HISS predicts that a near-interface C dangling bond (three C–Si back bonds) in model 2 of polar-face 4H-SiC/SiO2 after H addition (depth 0.9 Å in the 4H-SiC, SiO2 on C-face (000-1), interface 2) (remark: one site in one model; a lower structure may be missing; the same calculation in HSE06 missed its lab check) has a defect passivation energy (products minus reactants) for a molecular H2 reservoir, with E_F midway between the VBM and CBM of 4H-SiC of -2.28 eV.
optB88-vdW//rev-vdW-DF2 gives the reaction Hf(CH2)(CH3)Cp2* → Hf(CH3)Cp2* + CH2* on Si-terminated HfSi(210) (axes b < c < a) (remark: this method puts whole depositions too far uphill) a ΔE_rxn (species adsorbed separately) of -0.02 eV.
PBEsol on r²SCAN geometries predicts that an excess Ru atom in non-crystalline W2N (starting positions at the largest voids, after relaxation, mean over sites) (remark: the same calculation in r2SCAN missed its lab check; a learned potential made the glass; a lower path may be missing; an estimate, as the glass settled further at some sites; single hops understate the barrier to diffusion) has a solution energy at the easiest hop's saddle against bulk Ru of 2.12 eV.
PBEsol predicts that Sb4 cluster on Pt(111) (putative global minimum, unreacted with the surface) (remark: the same calculation in r2SCAN+rVV10 missed its lab check; a larger cell may hold a lower, longer shape) has a cluster binding energy per atom vs. separated adatoms on the surface (positive = bound) of -0.38 eV, an adatom detachment energy (one atom, final state an isolated adatom) of -0.64 eV, a cohesive energy per atom of the adsorbed cluster, including its bonding to the surface, vs. free atoms (positive = bound) of 4.76 eV and an energy required to break up into separate 2- and 2-atom clusters on the surface of -0.64 eV.